Calculated properties

According to PBE, a two-dimensional structure of NbS₂ has a minimum optical phonon frequency ω_min at the Γ point (imaginary modes negative) of 205.4 cm⁻¹.
According to PW91, Cs3Bi2 (C2/c) has a density of states within about 0.2 eV of the Fermi energy of 1.182 states/eV per atom.